DFT results

1. spinel zinc thiochromite in Fd-3m: revPBE theoretical band-gap energy 1.03 eV